DFT results

1. ZnBrCl [Pmm2]: HSE06 calculated E_g^dir 4.41 eV
2. KCu2NbSe4 [Ama2]: HSE06 calculated E_g^dir 2.25 eV